Crystal; Space group; System; Theory; Result
CrAu4; C2/m; +4.5% biaxial strain in the (001) plane; PBEsol; "unit-cell parameter a 9.476 Å; lattice constant b 4.156 Å; c lattice constant 6.536 Å; density ρ 16.41 g/cm^3; nearest-neighbor distance averaged over all atoms 2.786 Å; distance from chromium to the closest atom in its first coordination shell 2.779 Å"
cubic Zr3Zn; Pm-3m, No. 221; -; r2SCAN; "unit-cell parameter a 4.343 Å; density ρ 6.875 g/cm^3; nearest-neighbor distance averaged over all atoms 3.071 Å"
rhombohedral MgCd4Se5; R3m, No. 160; (0001)-plane biaxial strain: -2.4%; HSE06; "unit-cell parameter a 4.216 Å; c lattice constant 53.91 Å; density ρ 5.215 g/cm^3; nearest-neighbor distance averaged over all atoms 2.612 Å; distance from selenium to the closest atom in its first coordination shell 2.572 Å; longest Se bond length in the first coordination shell 2.650 Å"
trigonal BaInGe; P3m1, No. 156; -; r2SCAN; "unit-cell parameter a 4.587 Å; c lattice constant 5.232 Å; density ρ 5.657 g/cm^3; nearest-neighbor distance averaged over all atoms 2.963 Å"
Mg3Rh2PtIn3; P-62m; -; r2SCAN; "unit-cell parameter a 7.588 Å; c lattice constant 3.190 Å; density ρ 8.540 g/cm^3; nearest-neighbor distance averaged over all atoms 2.740 Å"
tetragonal LaZnGa3; I-4m2, No. 119; -; PBEsol; "unit-cell parameter a 4.301 Å; c lattice constant 10.42 Å; density ρ 7.125 g/cm^3; nearest-neighbor distance averaged over all atoms 2.659 Å"
rhombohedral MgCd2ZnO4; R3m, No. 160; -; HSE06; "unit-cell parameter a 3.384 Å; c lattice constant 33.92 Å; density ρ 5.605 g/cm^3; nearest-neighbor distance averaged over all atoms 2.041 Å; distance from oxygen to the closest atom in its first coordination shell 1.946 Å; longest O bond length in the first coordination shell 2.195 Å"
TiTaWAl; P4mm; -; r2SCAN; "unit-cell parameter a 3.281 Å; c lattice constant 6.102 Å; density ρ 11.11 g/cm^3; nearest-neighbor distance averaged over all atoms 2.758 Å"